## vacuum-separated Hf<sub>0.5</sub>Zr<sub>0.5</sub>O<sub>2</sub> (011) slab containing 8 cation layers and constructed from the monoclinic structure (space group P21/c), ordered in alternate Hf and Zr planes, surface peroxide formed by adding 3 O per face to a 38 Å² cell
r2SCAN+rVV10 results
remark: not checked against measurements
average cation Bader charge in cation layer 1 (counted from the surface with the higher vacuum level): 2.60 e
average cation Bader charge in cation layer 2 (counted from the surface with the higher vacuum level): 2.63 e
average cation Bader charge in cation layer 3 (counted from the surface with the higher vacuum level): 2.67 e
average cation Bader charge in cation layer 4 (counted from the surface with the higher vacuum level): 2.66 e
average cation Bader charge in cation layer 5 (counted from the surface with the higher vacuum level): 2.66 e
average cation Bader charge in cation layer 6 (counted from the surface with the higher vacuum level): 2.67 e

## a-InGaZnO<sub>4</sub> model prepared by cooling at 3 K/ps, O atom (bonded to 2 In, 1 Ga and 1 Zn; 3.96 Å from the defect) at interstitial H (charge -1; as a hydroxyl; nearest metals Zn at 2.5 Å, In at 2.6 Å, In at 2.7 Å, In at 2.7 Å and In at 2.7 Å)
HSE06 on r2SCAN geometries results
remark: such values missed their lab check; a learned potential made the glass; metals trap two of the electrons, and in HSE06 such forms are almost never as stable as charge +1; includes a lasting rearrangement of the glass
¹⁷O C_Q: 2.38 MHz

## the aqueous cleavage of the Si-O bond of SiF3-OSiH3 (a cluster model of SiO2) by water, no further explicit waters, etchant at 1 mol/L, associative path
LC-ωPBE-D3(BJ)/SMD//B3LYP-D4 results
remark: this method missed its lab check
overall free-energy barrier ΔG‡ (25 °C, largest climb from the reactants or any earlier minimum): 109.4 kJ mol⁻¹
log10(k<sub>Eyring</sub>/s⁻¹) per bond at 25 °C in pure water: -6.4

## dimerized Si(100)-(2×1) with one terminal Si-F bond per dimer atom, etch step (*Si)2(*SiF)SiF → the surface without it + SiF2(g) (SiF2 leaving, with its neighbour's F; doped with P; P in place of a subsurface Si, two bonds from the site), in-plane cell area of 1.18 nm²
rev-vdW-DF2//r2SCAN+rVV10 results
remark: not checked against measurements; a state is metallic, and so sensitive to the k-mesh
reaction energy (to the separated products, at the best site found): 3.61 eV